Compound, Case, Theory, Remark, Result
the gas-phase dissociative electron attachment e⁻ + SiH3(iBu) → SiH3⁻ + iBu, -, ωB97M-V//ωB97X-D3(BJ), not checked against measurements, 0 K thermochemical limit for the reaction 2.22 eV
CH₃N(CH₃)CH₂C(CH₃)O on Si-terminated NiSi₂(111), -, r2SCAN+rVV10//rev-vdW-DF2, the same calculation in rev-vdW-DF2 missed its lab check, "Ead (negative = bound) -2.09 eV; formation energy with CH₄(g), H₂O(g), NH₃(g) and H₂(g) as reference species 4.01 eV"
CH2CCH2 adsorbed on Al-terminated θ-CuAl2(001), -, RPBE//rev-vdW-DF2, the same calculation in rev-vdW-DF2 missed its lab check, Ead (negative = bound) -1.44 eV; formation energy with CH₄(g) and H₂(g) as reference states 3.41 eV
tetragonal (P42/nmc) ZrO₂:Zn with Zn at a cation-site fraction of 3.12% and compensating V_O at an O-site fraction of 1.56%, "coherent with the (111) plane of the polar phase at 0% biaxial strain, in its own most stable orientation, one SQS supercell (Zr₃₁ZnO₆₃)", DFT-PBEsol, not checked against measurements, tr(ε∞)/3 5.52
[In(C₂H₇NO)(H₂O)₄]³⁺ dissolved in water, "octahedral, singlet, ligand bound by 1 alcohol OH and 1 amine N, protonated at coordinated alcohol O; ligand, in any protonation state: ethanolamine", ωB97M-V/SMD//B3LYP-D4 with no outer waters, -, Wiberg bond order of the In–N(amine) bond 0.41; Wiberg bond order from In to the ligand's alcohol OH 0.29; minimum In–water Wiberg bond order 0.31; largest In–water Wiberg bond order 0.33
the gas-phase dissociative ionization e⁻ + Te(CF3)Cl → Te(CF3) + Cl⁺ + 2 e⁻, -, B2GP-PLYP-D3(BJ)//ωB97X-D3(BJ), not checked against measurements, 0 K thermochemical limit for the reaction 15.37 eV
two-atom system of uncharged Cd and Sn in free space, "lowest-energy electronic solution found, vs. two non-interacting atoms", scalar-relativistic CCSD(T), not checked against measurements, energy relative to the separated atoms at R = 1.5 Å 31.98 eV; energy relative to the separated atoms at R = 1.6 Å 20.87 eV; energy relative to the separated atoms at R = 1.8 Å 8.798 eV; energy relative to the separated atoms at R = 2 Å 3.458 eV; energy relative to the separated atoms at R = 2.2 Å 1.057 eV; energy relative to the separated atoms at R = 2.4 Å 0.012 eV
2H-aluminum nitride, "nearest-neighbor La(Al)–V(Al) pair, in the lowest-energy configuration along its migration path", DFT-r2SCAN, not checked against measurements, "relaxation volume (charge state -3, electron reservoir at the VBM) 19.9 Å^3; ΔV_rel (q = -3, EF = EC) -0.4 Å^3"